The (0001) face of CdO3Pb (R-3, No. 148) (10.0 Å film) was studied in LAK, where its valence band maximum below the vacuum level equals 6.44 eV. The (11-20) face of AlInSb2 (R3m, No. 160) (4.5 Å film) was studied in PBEsol+D3, where its valence band maximum below the vacuum level equals 4.90 eV. Within HSE06+D3, a free-standing 2D crystal of Cl4LiTl (C2/m, No. 12) (1 layer) is found to have a valence band maximum below the vacuum level of 8.95 eV. The (100) face of Ag2S3 (Fdd2, No. 43) (12.0 Å film) was studied in r2SCAN+D3(BJ)-ATM, where its valence band maximum below the vacuum level equals 5.58 eV.